Formula; Space group; Case; Method; Remark; Result
hexagonal B2Ti; P6/mmm; tin diffusing interstitially; r²SCAN; "not checked against measurements; may not be converged with the cell's size; a lower path may be missing"; solution energy at the highest saddle (against bulk Sn) 17.64 eV
HfB2; P6/mmm; Pt migration by the interstitial mechanism; optB86b-vdW on r²SCAN geometries; "not checked against measurements; may not be converged with the cell's size"; solution energy at the highest saddle (against bulk Pt) 12.58 eV
hexagonal B2Zr; P6/mmm; zinc diffusing interstitially; RPBE on r²SCAN geometries; "not checked against measurements; may not be converged with the cell's size"; solution energy at the highest saddle (against bulk Zn) 10.87 eV